- clean RuAl(110) slab, surface Ru atom (bonded to 6 Al and 4 Ru, and to C of the adsorbate; 0.1 Å above the adsorbate-free surface's top heavy atom; one of 2 alike) beside reacted ZnMe2 (split into CH3Zn (on Ru) and CH3 (on Al and Ru)), coverage 1.00 per nm²: r2SCAN ΔSCF on r2SCAN+rVV10 geometries (remark: its lab check passed, but had no case like this; other products may be lower) Ru 3d5/2 binding energy shift relative to the substrate peak 0.10 eV, initial-state part of BE(Ru 3d5/2) − BE(substrate Ru 3d5/2) 0.22 eV, relaxation contribution to the Ru 3d5/2 chemical shift with respect to the substrate peak -0.12 eV